According to DFT-HSE06, the (010) surface of TaW2Mo (#71) (6.7 Å film) has a density of states within about 0.2 eV of the Fermi level of 0.765 states/eV per atom.
According to PBEsol+D3(BJ), gallium at the zinc position (Ga(Zn)) (site 5 of 5) in CdZn5Se4Te2 (#8) (1 in 15) (remark: doubtful: it includes the strain energy of another functional's geometry) has a substitution energy of 0.8 eV.
According to mBEEF, Ti3RhIr8 (P2/m) has a density of states within about 0.4 eV of the Fermi level of 0.729 states/eV per atom.
According to HISS, FePd2Cu (#123) has a density of states within about 0.4 eV of the Fermi level of 0.235 states/eV per atom, a spin polarisation near the Fermi level of -29.28 % and a largest spin moment on one atom of 3.512 μB.
According to DFT-r2SCAN, La substituting for Sr in BaSrS2O8 (P-3m1) (25% La) has a net spin moment of the cell of 1 μB and a largest spin moment on one atom of 0.204 μB.
At the DFT-PBEsol level, neutral antisite ruthenium on the tantalum sublattice (Ru(Ta)) in TiTaRu6 (#123) (32-atom cell) shows a density of states within about 0.4 eV of the Fermi level of 1.122 states/eV per atom.
At the WC level, the neutral silicon vacancy (V(Si)) (site 4 of 4) in Si2CGe (#26) (32-atom cell, from the pure elements) (remark: doubtful: it includes the strain energy of another functional's geometry) shows a formation energy of 1.7 eV.
According to DFT-r2SCAN, copper at the nickel position (Cu(Ni)) in PtPdNi2Si2 (#99) (1 in 8) has a substitution energy of 1.1 eV.
At the PBEsol+D3 level, the (11-20) surface of BaLaNO (#160) (5.7 Å film) shows an electron affinity of 1.5 eV.
At the rev-vdW-DF2 level, NbCr2Se2S4 (#8) shows a calculated band gap of 0.0 eV.
At the PET-OMat-S+D3(BJ) (machine-learned potential) level, Ir substituting for Rh in ScRhTe (F-43m) (1 in 8) shows a substitution energy of 0.5 eV.
At the DFT-r2SCAN level, the (110) surface of MoRu2Ni2 (I4mm) (5.5 Å film) shows a calculated band gap of 0.0 eV.
At the SevenNet-0 (machine-learned potential) level, Mg3Zr2 (#166) shows a shear modulus (Hill average) of 13.64 GPa, a Young's modulus (Hill average) of 37.55 GPa, an elastic constant C11 of 70.54 GPa, an elastic constant C12 of 44.46 GPa, an elastic constant C13 of 34.98 GPa and an elastic constant C33 of 86.34 GPa.
At the DFT-PBEsol level, the (100) surface of BaYNO (#29) (10.7 Å film) shows a calculated band gap of 1.2 eV.
According to DFT-r2SCAN, the (110) surface of Sc5ZrAu4 (#123) (4.7 Å film) has a work function of 3.5 eV.
At the DFT-r2SCAN level, tin at the germanium position (Sn(Ge)) (site 2 of 2) in Mo12PtGe3 (#47) (1 in 6) shows a lattice constant a of 4.964 Å, a lattice constant b of 4.973 Å, a lattice constant c of 9.940 Å, a mean distance from the doped site to its 12 nearest neighbours of 2.822 Å and a change in volume per atom of 1.210 %.
At the r2SCAN-L level, the (010) surface of VNi2Ge (#11) (5.7 Å film) shows a calculated band gap of 0.0 eV.
At the SOGGA level, MgZn2HgSTe3 (Pm) shows a bulk modulus of 48 GPa.
According to TM, a neutral Si-on-Mg antisite (8-fold site) in Sr2Mg5Si3 (P4mm) (30-atom cell) has a density of states within about 0.4 eV of the Fermi level of 0.298 states/eV per atom.
According to DFT-PBEsol, tetragonal antiperovskite Cr3NAs (remark: doubtful) has a density of states within about 0.4 eV of the Fermi level of 0.835 states/eV per atom, a spin polarisation near the Fermi level of 7.70 %, a shear modulus (Hill average) of 123.7 GPa, a Young's modulus (Hill average) of 311.3 GPa, an elastic constant C11 of 412.0 GPa and an elastic constant C12 of 136.1 GPa.
According to AM05, V2WMoSi8 (#10) has a density of states within about 0.4 eV of the Fermi level of 0.323 states/eV per atom.
At the DFT-r2SCAN level, yttrium at the tantalum position (Y(Ta)) in Ba3Ta2O7 (#139) (1 in 4) shows a lattice constant a of 4.167 Å, a lattice constant c of 21.71 Å, a mean distance from the doped site to its 6 nearest neighbours of 2.213 Å and a change in volume per atom of 4.390 %.
According to vdW-DF-cx, PdPtNiTe6 (#149) has a density of states within about 0.4 eV of the Fermi level of 0.490 states/eV per atom.
At the r2SCAN+rVV10 level, TiZn6 (#166) shows a volume of 15 Å³ per atom.
At the DFT-r2SCAN level, the (100) surface of NbSiC2 (#31) (6.3 Å film) shows an electron affinity of 4.2 eV.
According to DFT-PBEsol, Cd4ZnS5 (I-4) has a formation energy of -0.7 eV per atom.
According to DFT-HSE06, ullmannite-type IrBiS has a volume of 19 Å³ per atom.
At the DFT-PBEsol level, ruthenium at the iridium position (Ru(Ir)) (4-fold site) in Sr2MgIr3Sb4 (#21) (1 in 9) shows a density of states within about 0.4 eV of the Fermi level of 0.545 states/eV per atom.
According to r2SCAN+rVV10, bismuth at the indium position (Bi(In)) in fluorite-type AuIn2 (1 in 16) has a density of states within about 0.4 eV of the Fermi level of 0.322 states/eV per atom.
According to DFT-HSE06, the (110) surface of Pt4NiAg (#123) (3.9 Å film) has a magnetic moment of 0.3 μB per atom.
According to DFT-PBEsol, WIrCo2 (#40) has a lattice constant a of 4.185 Å, a lattice constant b of 9.113 Å and a lattice constant c of 5.192 Å.
According to DFT-r2SCAN, the (110) surface of Co8Si (#139) (10.4 Å film) has a work function of 4.4 eV.